First-principles data

DFT-r2SCAN predicts that orthorhombic SmMnGa in Pnma (remark: 4f moments left out) has a magnetic moment of 0.00 μB per atom.
DFT-r2SCAN gives trigonal HfZr3Tl2C2 in P3m1 a magnetic moment of 0.00 μB per atom.
r2SCAN+rVV10 gives orthorhombic Ga2OSe2 in Cmc21 a magnetic moment of 0.00 μB per atom.
DFT-r2SCAN gives cubic Ti3InO in Pm-3m (remark: the magnetic order is undecided) a magnetic moment of 0.62 μB per atom.
DFT-r2SCAN gives monoclinic SrLa2O2(O2)2 in C2/m a magnetic moment of 0.00 μB per atom.
r2SCAN+rVV10 predicts that tetragonal Ge5AsTe4 in I4/mmm has a magnetic moment of 0.00 μB per atom.
r2SCAN+D4 predicts that monoclinic Pt6SbAsTe2 in P21/m has a magnetic moment of 0.00 μB per atom.
DFT-r2SCAN predicts that orthorhombic NaPd2PtO6 in Cmmm (remark: the magnetic order is undecided) has a magnetic moment of 0.06 μB per atom.
DFT-r2SCAN predicts that MgBe2Se3 in Cc has a magnetic moment of 0.00 μB per atom.
DFT-HSE06 gives monoclinic Cu2ZnGeTeS3 in Cm a magnetic moment of 0.00 μB per atom.
DFT-r2SCAN predicts that rhombohedral Os4AlSi3 in R3 has a magnetic moment of 0.00 μB per atom.
r2SCAN+rVV10 predicts that monoclinic Y2Ge2O7 (yttrium pyrogermanate) in C2/m has a magnetic moment of 0.00 μB per atom.
DFT-r2SCAN gives Al2SiO5 in Cmcm a magnetic moment of 0.00 μB per atom.
r2SCAN+rVV10 predicts that tetragonal Cs2Cd5SnSe8 in P-42m has a magnetic moment of 0.00 μB per atom.
r2SCAN+rVV10 gives orthorhombic Cd2ZnAs6 in F222 a magnetic moment of 0.00 μB per atom.
r2SCAN+rVV10 gives cubic KAcS2 in Fd-3m a magnetic moment of 0.00 μB per atom.